compound	symmetry	case	measured	method	theoretical band gap [eV]
Ca3W2N6	I4/mmm	-1% biaxial strain in the (001) plane	-	hybrid DFT (HSE06)	0.00
HfAgZn2	Fm-3m, #225	cell parameters taken from LaAgZn2	-	HSE12	0.00
Zr2MoGe2	P4/mbm	on the lattice of Ti2MoGe2	-	hybrid DFT (HSE06)	0.00
9R copper	-	-	Cu (Fm-3m): band gap = 0 eV (a metal, no gap)	HSE03+SOC	0.00
RhAl2	I4/mmm, #139	-	-	hybrid DFT (HSE06)	0.00
Sr2GeS3	C2/c	on the lattice of Sr2SnS3	-	hybrid DFT (HSE06)	3.15
TaCo2Al5	I4/mmm	at 3 GPa	-	DFT (r2SCAN)	0.00
Co2Pt2Ni	Imm2	-1.5% biaxial strain in the (001) plane	-	PBEsol+DMFT	0.00